{"compound": "tetragonal Pd4Cd5", "space_group": "I4/mmm, no. 139", "method": "DFT (PBEsol)", "E_f [eV/atom]": -0.3}
{"compound": "Fe7GaAl4", "space_group": "P-3m1", "system": "(10-10) surface, 3.5 Å film", "method": "HISS", "net magnetization [μ_B/atom]": 1.6}
{"compound": "rhombohedral V3AgS6", "space_group": "R-3, no. 148", "system": "(11-20) face, 10.9 Å film", "method": "hybrid DFT (HSE06)", "remark": "doubtful", "calculated band gap E_g [eV]": 0.2}
{"compound": "stannite-type CuZn2InS4", "system": "Hg incorporated on the Zn sublattice (HgZn), 1 in 8", "method": "hybrid DFT (HSE06)", "remark": "doubtful: it includes the strain energy of another functional's geometry", "ΔE_sub [eV]": 1.5}
{"compound": "BaPtAl6", "space_group": "P4/mmm", "system": "neutral Al interstitial, 32-atom cell, from the pure elements", "method": "hybrid DFT (HSE06)", "remark": "doubtful: it includes the strain energy of another functional's geometry", "formation energy [eV]": 0.9}
{"compound": "monoclinic Cd2HgSe2Te", "space_group": "Cm, no. 8", "system": "P incorporated on the Se sublattice (PSe) (site 3 of 4), 1 in 12", "method": "hybrid DFT (HSE06)", "calculated largest energy gap near the Fermi level [eV]": 0.768, "calculated energy separation between the highest filled and lowest empty states [eV]": 0.000}
{"compound": "tetragonal K3FeO2", "space_group": "P41212, no. 92", "system": "S incorporated on the O sublattice (SO), 1 in 8", "method": "DFT (PBEsol)", "net magnetic moment of the simulation cell (spin only) [μB]": 12, "maximum spin magnetic moment on a single atom [μB]": 2.516}
{"compound": "hexagonal zirconium(II) oxide", "space_group": "P-62m, no. 189", "system": "(10-10) face, 16.7 Å film", "method": "v2-sregTM", "near-Fermi-level density of states (DOS, window half-width ≈ 0.2 eV) [states/eV per atom]": 0.365}
{"compound": "monoclinic TaSn2S6", "space_group": "C2/m, no. 12", "method": "HSE06+D3(BJ)", "calculated band gap E_g [eV]": 0.0}
{"compound": "cubic Y2PdGa", "space_group": "Fm-3m, no. 225", "system": "neutral Pd-on-Y antisite (PdY), 32-atom cell, from the pure elements", "method": "r2SCAN+SOC", "formation energy [eV]": 1.1}
{"compound": "WAl", "system": "(001)-oriented film, about 11 Å thick", "method": "DFT (r2SCAN)", "work function [eV]": 4.0}
{"compound": "Zr2Ti3Ge4", "space_group": "P21/c", "system": "(010) surface, 13.8 Å film", "method": "DFT (r2SCAN)", "work function [eV]": 3.3}
{"compound": "orthorhombic Na2SnBr4", "space_group": "Cmmm, no. 65", "system": "In incorporated on the Sn sublattice (InSn), 1 in 4", "method": "AM05", "ΔE_sub [eV]": 0.5}
{"compound": "BaAuZn2Ga", "space_group": "I4mm", "method": "DFT (PBEsol)", "near-Fermi-level density of states (DOS, window half-width ≈ 0.4 eV) [states/eV per atom]": 0.492}
{"compound": "Te", "space_group": "Pm-3m", "system": "(001) surface, 16.2 Å film", "measured": "bulk Te (P3121): band gap 0.32 eV (300 K, direct)", "method": "mBEEF", "calculated band gap E_g [eV]": 0.0}
{"compound": "SnSiGe2", "space_group": "Pm", "system": "neutral Ge-on-Si antisite (next to 4 Ge), 32-atom cell, from the pure elements", "method": "DFT (r2SCAN)", "formation energy [eV]": -0.1}
{"compound": "tetragonal VMo2", "space_group": "I4/mmm, no. 139", "system": "neutral vacant Mo site (Va_Mo), 27-atom cell", "method": "DFT (PBEsol)", "near-Fermi-level density of states (DOS, window half-width ≈ 0.4 eV) [states/eV per atom]": 0.769}
{"compound": "trigonal RuTlTeO6", "space_group": "P312, no. 149", "method": "DFT (PBEsol)", "remark": "without LO-TO splitting", "ω_max(Γ) [cm-1]": 598}
{"compound": "tetragonal Hf2CoGe2", "space_group": "P4/mbm, no. 127", "method": "MACE-MPA-0 (machine-learned potential)", "C44 [GPa]": 120.5, "Poisson's ratio (Voigt–Reuss–Hill average)": 0.322}
{"compound": "monoclinic Pt2Ni3Al5", "space_group": "P2/m, no. 10", "system": "(1 1 0) face, 5.4 Å film", "method": "DFT (r2SCAN)", "near-Fermi-level density of states (DOS, window half-width ≈ 0.2 eV) [states/eV per atom]": 0.486}
{"compound": "K2SCl6", "space_group": "Fm-3m", "system": "Se substituting for Cl, 1 in 24", "method": "DD-RSH-CAM", "net magnetic moment of the simulation cell (spin only) [μB]": 1, "maximum spin magnetic moment on a single atom [μB]": 0.564}
{"compound": "monoclinic KEuSiS4", "space_group": "P21/m, no. 11", "system": "Sb incorporated on the Si sublattice (SbSi), 1 in 4", "method": "DFT (r2SCAN)", "remark": "doubtful: it includes the strain energy of another functional's geometry", "ΔE_sub [eV]": 1.6}
{"compound": "TaCo2Al5", "space_group": "I4/mmm", "system": "neutral Ta vacancy, 40-atom cell, from the pure elements", "method": "DFT-LDA", "remark": "doubtful: it includes the strain energy of another functional's geometry", "formation energy [eV]": 1.5}
{"compound": "tetragonal Ba2GaNbO6", "space_group": "P4/mmm, no. 123", "system": "neutral vacant O site (VO) (next to 2 Ga), 30-atom cell, from the pure elements", "method": "DFT (r2SCAN)", "formation energy [eV]": 4.7}